* otherwise Cl-covered Si(001)-2×1, reaction H2S(g) → SH* + H* (dissociative adsorption) at the two atoms of one dimer (bare Si and bare Si), 2.36 nm² cell: transition-state theory on HSE06-D3(BJ)//r²SCAN+rVV10 with a ωB97M-V cluster correction (remark: r2SCAN+rVV10 missed its lab check on barriers) log10 of the rate constant of crossing the barrier in s⁻¹ (from the adsorbed state, 400 °C) 9.9, log10 of the rate constant of crossing the barrier in s⁻¹ (from the adsorbed state, 600 °C) 10.5, log10 of the rate constant of crossing the barrier in s⁻¹ (from the adsorbed state, 800 °C) 10.9, log10 of the rate constant of crossing the barrier in s⁻¹ (from the adsorbed state, 1000 °C) 11.2